Computed values

Ta5As4 (space group I4/m) by AM05 → electronic DOS in a window of about ±0.2 eV centered on the Fermi energy 0.342 states/eV per atom
B2 HgLi, same cell size and shape as LiIn by DFT-PBE → calculated band gap 0.00 eV
VWSe4, sheet by DFT (LDA) → electronic DOS in a window of about ±0.2 eV centered on the Fermi energy 0.683 states/eV per atom
W4Se3Te5 (space group P3m1) by DFT-PBE (remark: doubtful: it includes the strain energy of another functional's geometry) → ΔEf -0.17 eV/atom